DFT results

crystal & system & functional & remark & result \\
\hline
alpha-AlF$_{3}$ (01-12), 5-fold coordinated site & ligand transfer F* + SOCl2 → Cl* + SOFCl, which hands Cl to a top Al atom (originally bonded to 5 F), 1.92 nm² cell & r2SCAN+rVV10 & - & ZPE correction to E$_{a}$ (from the adsorbed state) -0.04 eV; ΔZPE of the transition state relative to the separated reactants 0.00 eV; ΔZPE of adsorption before reaction 0.04 eV \\
amorphous mixed oxide of indium, gallium and zinc in the atomic proportions 2:3:1 & O atom (bonded to 2 In and 1 Ga; 3.65 Å from the defect) at an O vacancy (charge 0; the missing O was bonded to 1 In and 2 Ga; nearest metals In at 1.6 Å, Ga at 1.8 Å, Ga at 2.1 Å, In at 2.9 Å and In at 3.6 Å) & LAK on r2SCAN geometries & such values missed their lab check; a learned potential made the glass & ¹⁷O quadrupole coupling constant (C_Q) 3.69 MHz \\
amorphous In-Zn oxide (In:Zn = 1:2) & Zn atom (bonded to 4 O; 3.98 Å from the defect) at an O vacancy (charge +2; the missing O was bonded to 1 In and 3 Zn; nearest metals Zn at 2.0 Å, Zn at 2.1 Å, Zn at 2.5 Å, In at 2.8 Å and In at 2.9 Å) & r²SCAN & such values missed their lab check; a learned potential made the glass; includes a lasting rearrangement of the glass & C_Q(⁶⁷Zn) 25.0 MHz; EFG tensor asymmetry 0.35 \\
GaAs(100)-(2×2) surface whose top layer is As dimers, each with one H & etch step *AsH + HI(g) → I (on 2 Ga) + *AsH-H (HI splitting its H-I bond), 1.28 nm² cell & HSE06-D3(BJ)//r2SCAN+rVV10 & not checked against measurements & E(TS) − E(adsorbed state) 0.71 eV; TS energy relative to separated reactants 0.17 eV; energy barrier for the back reaction 1.21 eV; overall barrier (largest rise from any state to a later one) 0.71 eV \\
fragmentation of adsorbed Si$_{3}$H$_{8}$ into adsorbed SiH$_{3}$SiH$_{2}$SiH$_{2}$ and one hydrogen adatom on the Si-terminated (111) face of C54 TiSi$_{2}$ precovered with iodine at an areal density of 5.9 atoms/nm² & 1.36 nm² cell & r2SCAN+rVV10//rev-vdW-DF2 & the same calculation in rev-vdW-DF2 missed its lab check on clean surfaces' barriers; it may split as it lands; the layer has a lower arrangement that the search missed; the layer rearranges into a higher form than its reference, and a lower one may exist & activation energy from the adsorbed reactant 0.65 eV \\
bixbyite yttrium(III) oxide & O self-interstitial adjacent to Y-site Hf, charge 0, spin 1/2, on the Y site with 6 O at a mean 2.28 Å, about C1 symmetry, nucleus: O with 4 Y at 2.23 to 2.32 Å, 2.82 Å from the atom with the most spin & HSE & this charge is never the stable one & isotropic hyperfine interaction with the oxygen-17 nucleus -5.34 MHz; ¹⁷O anisotropic HFCC A$_{aniso}$ (A∥ = A$_{iso}$ + 2A_aniso) -4.45 MHz; ¹⁷O quadrupolar coupling constant C$_{Q}$ -0.73 MHz; asymmetry parameter of the electric-field-gradient (EFG) tensor 0.59; net spin within the atom's Voronoi cell 0.024 electrons; s-orbital spin population in the atom's PAW sphere 0.001 electrons \\
bare TiN(100) & ordered monolayer of the amine C4H11N (R-NH2 → RNH2*, R = butyl), 4.48 molecules per nm², 2 per cell & rev-vdW-DF2 & this kind of calculation missed its lab check & ML thickness (top atom of uncoated substrate to top atom of film, leaving out H) 5.8 Å \\
single Cl-for-O substitution in an amorphous InGaZnO$_{4}$ model obtained by cooling at 270 K ps⁻¹ & at an O site originally bonded to Ga at 1.84 Å, Zn at 2.05 Å, In at 2.14 Å, Zn at 2.18 Å & HISS & a learned potential made the glass; not checked against measurements; one site in one model; one of its charges may have a lower form; includes a lasting rearrangement of the glass & transition level (-/+) below E$_{c}$ -0.30 eV \\